Calculated properties

SevenNet-0 (machine-learned potential) run on GdCuOSe (P4/nmm, no. 129) finished: formation energy = -1.98 eV/atom
PET-OMAD-S (machine-learned potential) run on Sc₄RhGa₃ (P4/mmm, no. 123) finished: formation energy = -0.73 eV/atom